HfScW2Mo2 (Imm2)
functional: DFT (LDA)
density of states within about 0.2 eV of the Fermi level: 0.684 states/eV per atom

MnCdSn2O6 (manganese cadmium tin oxide) (R3)
functional: DFT-PBEsol
remark: doubtful
density of states within about 0.2 eV of the Fermi level: 0.062 states/eV per atom
spin polarisation near the Fermi level: 82.14 %

Zr2AgC (zirconium silver carbide) (P63/mmc)
functional: DFT (LDA)
density of states within about 0.2 eV of the Fermi level: 0.847 states/eV per atom

intermetallic HfSn2 (P6222), biaxially strained by +1.2% in the (0001) plane
functional: r2SCAN+SOC
density of states within about 0.2 eV of the Fermi level: 0.398 states/eV per atom
mean in-plane stress, positive in tension: 2.569 GPa

ordered W0.25Mo0.75N (C2/m), +3% strain along [010], no Poisson relaxation
functional: DFT-PBEsol
density of states within about 0.2 eV of the Fermi level: 0.459 states/eV per atom
energy relative to the unstrained cell: 16.38 meV/atom
uniaxial stress, positive in tension: 17.51 GPa

LiRuIn2 (Fm-3m), +4.5% biaxial strain in the (110) plane, other dimensions held
functional: DFT-PBE
density of states within about 0.2 eV of the Fermi level: 0.583 states/eV per atom
mean Fermi velocity: 5.690 10⁵ m/s
energy relative to the unstrained cell: 44.96 meV/atom
mean in-plane stress, positive in tension: 7.790 GPa

PtGeSeTe (P4/mmm)
functional: r2SCAN+SOC
remark: doubtful
density of states within about 0.2 eV of the Fermi level: 0.368 states/eV per atom

intermetallic W2Ta (I4/mmm)
functional: DFT-PBEsol
density of states within about 0.2 eV of the Fermi level: 0.385 states/eV per atom
mean Fermi velocity: 8.180 10⁵ m/s

CrTiHfN3 (chromium titanium hafnium nitride) (Imm2), under biaxial strain of +2% in the (001) plane, other dimensions fixed
functional: DFT-PBEsol
density of states within about 0.2 eV of the Fermi level: 0.355 states/eV per atom
spin polarisation near the Fermi level: -21.30 %
largest spin moment on one atom: 2.071 μB
energy relative to the unstrained cell: 14.79 meV/atom
mean in-plane stress, positive in tension: 11.87 GPa

intermetallic RhNiAl2 (P4/mmm), +2.4% strain along [001], no Poisson relaxation
functional: PW91
density of states within about 0.2 eV of the Fermi level: 0.438 states/eV per atom
mean Fermi velocity: 4.621 10⁵ m/s
energy relative to the unstrained cell: 5.197 meV/atom
uniaxial stress, positive in tension: 5.152 GPa

IrPdNi2Si4 (iridium palladium nickel silicide) (Pm), biaxially strained by -2% in the (010) plane
functional: DFT-PBEsol
density of states within about 0.2 eV of the Fermi level: 0.287 states/eV per atom
energy relative to the unstrained cell: 6.798 meV/atom
mean in-plane stress, positive in tension: -4.228 GPa

IrO2 (iridium dioxide), 2D sheet
functional: DFT-PBE
density of states within about 0.2 eV of the Fermi level: 0.883 states/eV per atom
mean in-plane Young's modulus of the sheet: 130.7 N/m

HgSiCSe, 2D sheet
functional: PBEsol+SOC
density of states within about 0.2 eV of the Fermi level: 0.419 states/eV per atom

TiVSe2Te2, sheet
functional: PW91
density of states within about 0.2 eV of the Fermi level: 0.524 states/eV per atom
spin polarisation near the Fermi level: 41.09 %
largest spin moment on one atom: 1.159 μB

ordered PtGe0.25Si0.75 (Pm)
functional: DFT-PBE
density of states within about 0.2 eV of the Fermi level: 0.248 states/eV per atom

ordered Ta0.25Nb0.75As0.5P0.5 (Cm), +1.6% strain along [100], no Poisson relaxation
functional: DFT-PBE
remark: doubtful
density of states within about 0.2 eV of the Fermi level: 0.167 states/eV per atom